{"compound": "BaPdAs (barium palladium arsenide)", "space_group": "P6̄m2, No. 187", "system": "(112̄0) surface, 10.8 Å slab", "method": "GGA-PBEsol", "density of states N(E) averaged over approximately E_F ± 0.2 eV [states/eV per atom]": 0.771}
{"compound": "intermetallic Sc₃Ir₂Ga₄", "space_group": "C2/m, No. 12", "method": "vdW-DF-cx", "density of states N(E) averaged over approximately E_F ± 0.2 eV [states/eV per atom]": 0.497}
{"compound": "intermetallic SrCuZn₂Ga(100) surface", "space_group": "Imm2, No. 44", "system": "8.5 Å slab", "method": "r²SCAN+D3(BJ)-ATM", "density of states N(E) averaged over approximately E_F ± 0.2 eV [states/eV per atom]": 0.544}
{"compound": "intermetallic Sr₂InSn(100) surface", "space_group": "P2₁/m, No. 11", "system": "18.7 Å slab", "method": "GGA-PBEsol", "density of states N(E) averaged over approximately E_F ± 0.2 eV [states/eV per atom]": 0.608}
{"compound": "intermetallic Ni₃Sn(101̄0) surface", "space_group": "P6₃/mmc, No. 194", "system": "4.5 Å slab", "method": "GGA-PBEsol", "density of states N(E) averaged over approximately E_F ± 0.2 eV [states/eV per atom]": 1.689}
{"compound": "Hf₂WSi₂ (hafnium tungsten silicide)", "space_group": "P4/mbm, No. 127", "system": "(100) surface, 13.2 Å slab", "method": "r²SCAN", "density of states N(E) averaged over approximately E_F ± 0.2 eV [states/eV per atom]": 0.603}
{"compound": "intermetallic PdAu₂Sn₂(001) surface", "space_group": "C2/c, No. 15", "system": "9.8 Å slab", "method": "HISS", "remark": "doubtful", "density of states N(E) averaged over approximately E_F ± 0.2 eV [states/eV per atom]": 0.374}
{"compound": "intermetallic Ni₂Sn₃", "system": "film, in (0001) orientation,, ~12 Å thick, outermost Sn replaced by Al", "method": "GGA-PBEsol", "remark": "doubtful", "density of states N(E) averaged over approximately E_F ± 0.2 eV [states/eV per atom]": 0.473}
{"compound": "ScPd₇As₂ (scandium palladium arsenide)", "space_group": "I4/mmm, No. 139", "method": "r²SCAN+D3(BJ)", "density of states N(E) averaged over approximately E_F ± 0.2 eV [states/eV per atom]": 0.402}
{"compound": "Fe₃Al₂B₂ (iron aluminum boride)", "space_group": "Cmmm, No. 65", "system": "(100) surface, 7.2 Å slab", "method": "GGA-PBEsol", "density of states N(E) averaged over approximately E_F ± 0.2 eV [states/eV per atom]": 0.725, "spin polarization near E_F [%]": -26.92, "largest atomic spin magnetic moment [μB]": 2.685}
{"compound": "InSb (indium antimonide)", "system": "film, in (110) orientation,, ~8 Å thick, outermost Sb replaced by N", "method": "r²SCAN", "density of states N(E) averaged over approximately E_F ± 0.2 eV [states/eV per atom]": 0.903}
{"compound": "RuB (ruthenium boride)", "space_group": "P6₃/mmc, No. 194", "system": "(101̄0) surface, 12.3 Å slab", "method": "HSE", "density of states N(E) averaged over approximately E_F ± 0.2 eV [states/eV per atom]": 0.280}